| formula | system | theory | remark | energy required for desorption of the etch product [eV] |
|---|---|---|---|---|
| β-phase ZrF4(-111) | reaction Zr(hfac)4* → Zr vacancy + Zr(hfac)4(g) at a top Zr atom (originally bonded to 6 F), surface unit cell of 1.80 nm² | RPBE//r2SCAN+rVV10 | not checked against measurements; crowded by its periodic images | -0.85 |
| β-phase ZrF4(100) | reaction Zr(CF3COO)3* + F* → Zr vacancy + ZrF(CF3COO)3(g) at a top Zr atom (originally bonded to 6 F), surface unit cell of 1.54 nm² | ωB97M-V//r2SCAN+rVV10 | not checked against measurements | 4.84 |
| fluorinated anatase TiO2(101), with 10.3 F per nm² | reaction Ti(CH3)3* + F* → Ti vacancy + TiF(CH3)3(g) at a top Ti atom (originally bonded to 4 O and 2 F), 1.16 nm² cell | r2SCAN+rVV10 | not checked against measurements; a state may be metastable | 1.99 |
| amorphous HfO2 with 6.7 F per nm² | reaction HfBr* + 3 F* → Hf vacancy + HfF3Br(g) at a top Hf atom (originally bonded to 5 F and 1 O), 1.19 nm² cell | rev-vdW-DF2//r2SCAN+rVV10 | not checked against measurements; one patch of a glass that a learned potential made; the surface is metastable, as it has a lower form | 3.43 |
| MgCl2(10-14) | reaction MgH* + Cl* → Mg vacancy + MgHCl(g) at a top Mg atom (originally bonded to 5 Cl), 1.56 nm² cell | ωB97M-V//r2SCAN+rVV10 | not checked against measurements | 2.95 |
| (10-10) surface of fluorinated wurtzite-type ZnO, 11.9 F atoms/nm² | reaction Zn(OiPr)2* → Zn vacancy + Zn(OiPr)2(g) at a top Zn atom (originally bonded to 4 F and 1 O), surface unit cell of 1.34 nm² | RPBE//r2SCAN+rVV10 | not checked against measurements; the surface is metastable, as it has a lower form | 1.27 |
| fluorinated α-Al2O3(0001) with 15.3 F/nm² | reaction Al(acnac)* + 2 F* → Al vacancy + AlF2(acnac)(g) (acnac = 4-iminopent-2-en-2-olate) at a top Al atom (originally bonded to 3 O and 3 F), surface unit cell of 1.37 nm² | ωB97M-V//r2SCAN+rVV10 | not checked against measurements | 2.15 |
| non-crystalline AlF3 | reaction Al(Me2amd)3* → Al vacancy + Al(Me2amd)3(g) (Me2amd = N,N'-dimethylacetamidinate) at a top Al atom (originally bonded to 5 F), surface unit cell of 1.39 nm² | ωB97M-V//r2SCAN+rVV10 | not checked against measurements; a state may be metastable; one site of one small amorphous model | 3.97 |
| (100) facet of LiF | reaction LiCl* → Li vacancy + LiCl(g) at a top Li atom (originally bonded to 5 F), surface unit cell of 1.18 nm² | r2SCAN+rVV10 | not checked against measurements | 3.49 |
| (01-12) facet of InF3 | reaction In(Me2amd)2* + F* → In vacancy + InF(Me2amd)2(g) (Me2amd = N,N'-dimethylacetamidinate) at a top In atom (originally bonded to 6 F), surface unit cell of 1.17 nm² | RPBE//r2SCAN+rVV10 | not checked against measurements; a state may be metastable | 0.83 |
| bare bixbyite In2O3(111) | reaction In(acac)3* + 3 H* (on O) → In vacancy holding 3 H + In(acac)3(g) at a top In atom (originally bonded to 5 O), 1.78 nm² cell | ωB97M-V//r2SCAN+rVV10 | not checked against measurements; a state may be metastable; crowded by its periodic images | 3.66 |
| (10-10) facet of LaCl3 | reaction La(CH3)2* + Cl* → La vacancy + LaCl(CH3)2(g) at a top La atom (originally bonded to 8 Cl), surface unit cell of 1.96 nm² | rev-vdW-DF2//r2SCAN+rVV10 | not checked against measurements | 4.11 |
| fluorinated (010)-oriented beta-phase Ga2O3, fluorine areal density 11.6×10¹⁴ cm⁻² | reaction Ga(NMe3)* + 3 F* → Ga vacancy + GaF3(NMe3)(g) at a top Ga atom (originally bonded to 3 F and 2 O), surface unit cell of 1.37 nm² | r2SCAN+rVV10 | not checked against measurements; the surface is metastable, as it has a lower form | 4.86 |
| fluorinated (-111)-oriented slab of monoclinic ZrO2 with 18.0 × 10¹⁴ fluorine atoms per cm² | reaction Zr(THF)* + 4 F* → Zr vacancy + ZrF4(THF)(g) at a top Zr atom (originally bonded to already come out onto the surface, 6.4 Å from its site, and has 6 F), on a reconstructed surface, cell area 1.33 nm² | rev-vdW-DF2//r2SCAN+rVV10 | not checked against measurements; includes a rearrangement of the surface; the surface has many rebuilt forms, and lower ones may exist; the surface is metastable, as it has a lower form | 2.48 |
| (10-14) facet of NiCl2 | reaction Ni(NMe3)* + 2 Cl* → Ni vacancy + NiCl2(NMe3)(g) at a top Ni atom (originally bonded to 5 Cl), surface unit cell of 1.44 nm² | rev-vdW-DF2//r2SCAN+rVV10 | not checked against measurements | 2.73 |
| (110) facet of MgF2 | reaction MgH2* → Mg vacancy + MgH2(g) at a top Mg atom (originally bonded to 5 F), surface unit cell of 1.58 nm² | rev-vdW-DF2//r2SCAN+rVV10 | not checked against measurements | 3.89 |
| (0001) facet of LaF3 | reaction La(en)* + 3 F* → La vacancy + LaF3(en)(g) (en = ethylenediamine) at a top La atom (originally bonded to 9 F), surface unit cell of 1.33 nm² | RPBE//r2SCAN+rVV10 | not checked against measurements | 2.40 |
| (111) facet of BaF2 | reaction BaI* + F* → Ba vacancy + BaFI(g) at a top Ba atom (originally bonded to 7 F), surface unit cell of 1.48 nm² | rev-vdW-DF2//r2SCAN+rVV10 | not checked against measurements | 5.44 |
| non-crystalline AlOF | reaction Al(py)2* + 3 F* → Al vacancy + AlF3(py)2(g) (py = pyridine) at a top Al atom (originally bonded to 4 F and 2 O), on a reconstructed surface, cell area 1.39 nm² | ωB97M-V//r2SCAN+rVV10 | not checked against measurements; a state may be metastable; crowded by its periodic images; one site of one small amorphous model | 3.38 |
| GaF3(01-12) with a single GaF3 unit added | reaction Ga(acac)3* → Ga(acac)3(g) at the added Ga atom (originally bonded to 6 F), surface unit cell of 2.01 nm² | rev-vdW-DF2//r2SCAN+rVV10 | not checked against measurements; a state may be metastable; crowded by its periodic images | 2.12 |
| ScF3(100) slab at its fivefold-coordinated site | reaction Sc(py)* + 3 F* → Sc vacancy + ScF3(py)(g) (py = pyridine) at a top Sc atom (originally bonded to 5 F), surface unit cell of 1.62 nm² | r2SCAN+rVV10 | not checked against measurements; the vacancy's form may be peculiar to r2SCAN+rVV10 | 5.64 |
| fluorinated (-111)-oriented slab of monoclinic ZrO2 with 18.0 × 10¹⁴ fluorine atoms per cm² | reaction Zr(NMe2)3* + F* → Zr vacancy + ZrF(NMe2)3(g) at a top Zr atom (originally bonded to already come out onto the surface, 6.4 Å from its site, and has 6 F), on a reconstructed surface, cell area 1.33 nm² | RPBE//r2SCAN+rVV10 | not checked against measurements; includes a rearrangement of the surface; the surface has many rebuilt forms, and lower ones may exist; the surface is metastable, as it has a lower form | 0.53 |
| (001) facet of SnF4 | reaction Sn(NMe2)* + 3 F* → Sn vacancy + SnF3(NMe2)(g) at a top Sn atom (originally bonded to 6 F), surface unit cell of 1.65 nm² | r2SCAN+rVV10 | not checked against measurements | 4.88 |